Within HSE06 hybrid DFT, Cr incorporated on the Ga sublattice (Cr$_{\mathrm{Ga}}$) in corundum-type Ga$_2$O$_3$ is found to have a nearest-neighbour distance d$_{NN}$ of Cr (neighbour: O), charge 0 of 1.96 Å and a Cr dopant offset from the lattice site at q = 0 of 0.09 Å.
An interstitial Cr atom (Cr$_{\mathrm{i}}$) in o-HfO$_2$ (Pca2$_1$) was studied in DD-RSH-CAM, where its nearest-neighbour distance d$_{NN}$ of Cr (neighbour: O), charge +4 equals 1.84 Å, its nearest-neighbour distance d$_{NN}$ of Cr (neighbour: O), charge +3 equals 1.88 Å, its nearest-neighbour distance d$_{NN}$ of Cr (neighbour: O), charge +2 equals 1.91 Å, its nearest-neighbour distance d$_{NN}$ of Cr (neighbour: O), charge +1 equals 1.93 Å and its nearest-neighbour distance d$_{NN}$ of Cr (neighbour: O), charge 0 equals 1.94 Å.
Within DD-RSH-CAM, Cr incorporated on the Zr sublattice (Cr$_{\mathrm{Zr}}$) in Pb$_2$ZrTiO$_6$ (R3m) is found to have a nearest-neighbour distance d$_{NN}$ of Cr (neighbour: O), charge +2 of 1.60 Å, a Cr dopant offset from the lattice site at q = +2 of 0.44 Å, a nearest-neighbour distance d$_{NN}$ of Cr (neighbour: O), charge +1 of 1.58 Å, a Cr dopant offset from the lattice site at q = +1 of 0.28 Å, a nearest-neighbour distance d$_{NN}$ of Cr (neighbour: O), charge 0 of 1.74 Å and a Cr dopant offset from the lattice site at q = 0 of 0.13 Å.
Cr incorporated on the Ti sublattice (Cr$_{\mathrm{Ti}}$) in tetragonal perovskite BaTiO$_3$ was studied in DD-RSH-CAM (remark: the perfect host is probably unstable at 0 K), where its nearest-neighbour distance d$_{NN}$ of Cr (neighbour: O), charge +2 equals 1.61 Å, its Cr dopant offset from the lattice site at q = +2 equals 0.21 Å, its nearest-neighbour distance d$_{NN}$ of Cr (neighbour: O), charge +1 equals 1.70 Å, its Cr dopant offset from the lattice site at q = +1 equals 0.19 Å, its nearest-neighbour distance d$_{NN}$ of Cr (neighbour: O), charge 0 equals 1.72 Å and its Cr dopant offset from the lattice site at q = 0 equals 0.02 Å.
Within HSE06 hybrid DFT, Cr incorporated on the In sublattice (Cr$_{\mathrm{In}}$) in bixbyite In$_2$O$_3$ (Ia$\bar{3}$) (24d site, 6-fold O coordination, mean distance 2.19 Å) (remark: this charge state isn't settled) is found to have a nearest-neighbour distance d$_{NN}$ of Cr (neighbour: O), charge 0 of 2.03 Å and a Cr dopant offset from the lattice site at q = 0 of 0.04 Å.
An interstitial Cr atom (Cr$_{\mathrm{i}}$) in ZnInGaO$_4$ (R3m) was studied in HSE06 hybrid DFT (remark: the guest may have taken a host atom's site; this charge state isn't settled), where its nearest-neighbour distance d$_{NN}$ of Cr (neighbour: O), charge +6 equals 1.63 Å and its nearest-neighbour distance d$_{NN}$ of Cr (neighbour: O), charge +4 equals 1.75 Å.
Cr incorporated on the Be sublattice (Cr$_{\mathrm{Be}}$) in wurtzite BeO (P6$_3$mc) was studied in r2SCAN meta-GGA (remark: this charge state isn't settled), where its nearest-neighbour distance d$_{NN}$ of Cr (neighbour: O), charge -1 equals 1.96 Å, its Cr dopant offset from the lattice site at q = -1 equals 0.07 Å, its nearest-neighbour distance d$_{NN}$ of Cr (neighbour: O), charge -2 equals 1.95 Å and its Cr dopant offset from the lattice site at q = -2 equals 0.14 Å.
Within HSE06 hybrid DFT, Cr on Zr's site in HfZrO4 (P21) (an ordered alloy) (remark: this charge state isn't settled) is found to have a nearest-neighbour distance d$_{NN}$ of Cr (neighbour: O), charge -1 of 1.95 Å, a Cr dopant offset from the lattice site at q = -1 of 0.30 Å, a nearest-neighbour distance d$_{NN}$ of Cr (neighbour: O), charge -2 of 2.04 Å, a Cr dopant offset from the lattice site at q = -2 of 0.20 Å, a nearest-neighbour distance d$_{NN}$ of Cr (neighbour: O), charge -4 of 1.97 Å and a Cr dopant offset from the lattice site at q = -4 of 0.86 Å.